{"formula": "Sr2Ca", "sg": "I4/mmm", "case": "(110) surface, 11.6 Å film", "xc": "AM05", "work function [eV]": 1.0}
{"formula": "intermetallic NiCu₂Al₂", "case": "(0001)-oriented film, ≈10-Å-thick layer with the outermost Al substituted by In, indices in the ordered crystal's lattice basis", "xc": "DFT-LDA", "work function [eV]": 3.9}